DFT results

| Formula | Space group | System | Functional | Remark | Result |
|---|---|---|---|---|---|
| Au2CrO2 | No. 164 | -0.5% biaxial strain in the (0001) plane | MS-PBEl | doubtful | electronic density of states near the Fermi level (within about 0.2 eV) 0.374 states/eV per atom |
| MgNi2Al | No. 123 | +2.25% uniaxial strain along [110] | PBEsol | - | electronic density of states near the Fermi level (within about 0.2 eV) 0.539 states/eV per atom; mean Fermi speed 4.980 10⁵ m/s; total energy per atom referenced to zero strain 2.827 meV per atom; axial stress under uniaxial loading (tensile positive) 3.472 GPa |
| bismuth oxytelluride (Bi2O2Te) | No. 139 | +3% uniaxial strain along [001] | AM05+SOC | - | electronic density of states near the Fermi level (within about 0.2 eV) 0.110 states/eV per atom |
| MoIr2Si2 | P-3m1 | - | OFR2 | - | electronic density of states near the Fermi level (within about 0.2 eV) 0.752 states/eV per atom |